Calculated properties

C14 HfFe2 (P63/mmc) / r²SCAN+rVV10 / net spin moment: 1.23 μB/atom [expt.: HfFe2 (MgCu2 type, Fd-3m): saturation moment per atom 0.973 μB]
GdCoB$_{2}$ (Cc) / HSE / net spin moment: 1.75 μB/atom
Mn$_{2}$NiO$_{8}$ (P$\bar{3}$), two-dimensional crystal, 3 monolayers / r²SCAN / net spin moment: 0.18 μB/atom
tetragonal Ni2Si2Sm (I4/mmm) / r²SCAN+SOC / net spin moment: 1.18 μB/atom
Ca$_{4}$CoNi$_{3}$O$_{4}$ (Fmmm) / GGA-PBEsol / net spin moment: 0.09 μB/atom
Ba$_{2}$CrO$_{3}$F (P4/nmm) / GGA-PBEsol / net spin moment: 0.43 μB/atom
Sc3Zr3MnBiSb (P-6) / r²SCAN / net spin moment: 0.22 μB/atom
Pb$_{2}$ZnReO$_{6}$ (I4/m) / r²SCAN / net spin moment: 0.10 μB/atom
Ba2HoNbO6 (Fm-3m), (110) surface, 5.9 Å film / HSE / net spin moment: 0.40 μB/atom
Co$_{8}$Al (001) (I4/mmm), slab thickness = 5.2 Å / r²SCAN / net spin moment: 1.62 μB/atom
WB, (100)-oriented film, thickness ≈ 10 Å, V substituted for the outermost W / HSE / net spin moment: 0.23 μB/atom
Rb2VF2Br4 (I4/mmm), (101) surface, 11.6 Å film / GGA-PBEsol / net spin moment: 0.11 μB/atom
SrCo$_{2}$PAs (I4mm) / HSE / net spin moment: 0.36 μB/atom
Co$_{2}$Pd$_{3}$ (10$\bar{1}$1) (R$\bar{3}$m), slab thickness = 4.6 Å / r²SCAN / net spin moment: 1.01 μB/atom
Co4Pt3 (I4/mmm), (101) surface, 7.9 Å film / GGA-PBEsol / net spin moment: 1.18 μB/atom
PtFeO$_{2}$, (11$\bar{2}$0)-oriented film, ~8 Å thick, indexed on the ordered crystal's axes / HSE / net spin moment: 0.54 μB/atom